First-principles data

Crystal; Space group; Functional; Result
Ba5Ag4Zn; P4/mmm; DFT (r2SCAN); "average Bader charge of Ba 1.12 e; average Bader charge of Ag -1.13 e; average Bader charge of Zn -1.08 e"
monoclinic ZrTi2Pd8; C2/m, No. 12; DFT (r2SCAN); "unscreened Drude plasma energy 2.88 eV; lowest principal unscreened plasma frequency 2.59 eV; energy of the lowest plasmon mode 9.74 eV; absorptance averaged over the solar spectrum in the opaque limit 44 %; light transmittance τv of a 10 nm layer 18 %; spectral width of the indefinite-permittivity range 0.00 eV"
orthorhombic Sc2WRu3; Cmmm, No. 65; DFT (r2SCAN); "density of states at the Fermi energy including spin-orbit interaction 0.26 per eV per atom; SOC-corrected cohesive energy 6.12 eV atom⁻¹"
monoclinic Ta2O5; P2/m, No. 10; r2SCAN shifted to the HSE06 gap; "lowest photon energy with direct absorption coefficient α_dir ≥ 1 μm⁻¹ 4.83 eV; computed absorption onset energy minus bandgap 0.93 eV; lowest photon energy with direct absorption coefficient α_dir ≥ 10 μm⁻¹ 5.02 eV; direct optical absorption coefficient α at λ = 589 nm 0.00 per μm; ideal solar cell efficiency η (thickness L = 0.5 μm, direct absorption) 0.0 %"
orthorhombic Y4Mg3Ag10; Cmce, No. 64; DFT (r2SCAN); N(EF) 0.53 per eV per atom
orthorhombic ordered Rb0.5Li0.5CuCl2; I222, No. 23; r2SCAN+rVV10 shifted to the HSE06 gap; "a-axis refractive index at 589 nm 1.77; index of refraction for b-polarized light (589 nm) 1.76; refractive index along the c axis at 589 nm 1.77"
orthorhombic NbFe6Al5; Immm, No. 71; DFT (r2SCAN); "d ln μ/d ln V of the magnetic moment μ 2.57; inverse volume compressibility 109 GPa"
monoclinic AlVO4; P2/c, No. 13; DFT (r2SCAN); "number of 3p electrons per aluminum atom in filled states 0.6; band center ε_3p − E_VBM of occupied Al states -4.50 eV; number of 3d electrons per vanadium atom in filled states 2.8; band center ε_3d − E_VBM of occupied V states -3.92 eV; number of 2p electrons per oxygen atom in filled states 4.9; band center ε_2p − E_VBM of occupied O states -3.01 eV"
tetragonal La2YGaN; P4/mmm, No. 123; DFT (r2SCAN); maximum ρλ over the transport axes 24.1 ×10⁻¹⁶ Ω m²
monoclinic RuSbO4; P2_1/c, No. 14; DFT (r2SCAN); "G 103 GPa; Young's modulus 268 GPa; ν 0.30; density ρ 7.04 g/cm³; inverse volume compressibility 225 GPa; universal elastic anisotropy (AU) 2.2"
monoclinic LaPTe; P2_1/m, No. 11; r2SCAN+rVV10; "ε″ (interband, 3 eV) 11; ε″ (interband, 5 eV) 11"
monoclinic Li2PbRh2O6; C2/m, No. 12; r2SCAN + spin-orbit coupling; "VB spin splitting 0.00 meV; valence-band spin-splitting coefficient α 0.00 eV Å; conduction-band spin splitting 0.00 meV; coefficient α of the linear-in-k spin splitting in the conduction band 0.00 eV Å"
RuBi4Br2; C2/m; r2SCAN+rVV10; V/N 31.4 Å^3/atom
tetragonal BaAg6Sn2; P4/mmm, No. 123; DFT (r2SCAN); "ε″ (interband, 3 eV) 8.7; ε″ (interband, 5 eV) 4.4"
Y7FeI12; R-3; r2SCAN+rVV10; "valence-band effective DOS at 300 K 9.1e+19 per cm³; spacing between the uppermost valence band and the next one of like spin 0.06 eV; energy separation between the spin-up and spin-down valence-band maxima 0.19 eV"
Ba2CaIrO6; Fm-3m; hybrid DFT (HSE06); computed smallest direct band-gap energy Eg,dir 1.85 eV